Computed values

When the HgGa4Sb4Te (0001) surface in R3m (outermost layer half a plane of Hg, subsurface Te, from the bulk band edges) is calculated with DFT-HSE06, the E_vac − E_CBM is 4.27 eV.
When Al vacancy (Vac(Al)) diffusion in Os4Al13 in C2/m (path: the easiest) is calculated with r2SCAN on a learned potential's paths, the migration energy is 0.30 eV.
We ran DFT-HSE06 on the C8H12Li2N2O13 (100) surface in P21/m (outermost layer 2 H, subsurface H2O4, from the bulk band edges) and found that its E_vac − E_CBM is 4.16 eV.
We ran DFT-r2SCAN on the AgMg2AlS4 (110) surface in I-42m (outermost layer S, subsurface 2 Mg, from the bulk band edges) and found that its E_vac − E_CBM is 3.27 eV.
We ran DD-RSH-CAM on S vacancy in ZrTiS4 in C2/m (site 4i at 0.12 0 0.77) (remark: further charges may be stable) and found that its E(2+/+) - E_VBM is 0.81 eV and its E_CBM - E(2+/+) is 0.39 eV.
When the Th3P4-type La3Se4 (100) surface (outermost layer La, subsurface 2 Se and, on the other side, outermost layer 2 Se, subsurface 2 La) is calculated with r2SCAN+rVV10, the γ_avg is 0.90 J/m² and the directionally averaged mean tensile surface stress f is 0.5 N/m.
We ran DFT-HSE06 on substitutional S on the N site in MgB9N in R-3m and found that its E(+/0) - E_VBM is 2.34 eV and its E_CBM - E(+/0) is 0.03 eV.
We ran DFT-r2SCAN on the (100) surface of Ba2Si3O8 in P21 (ending in O over Ba) and found that its surface formation energy is 0.81 J/m².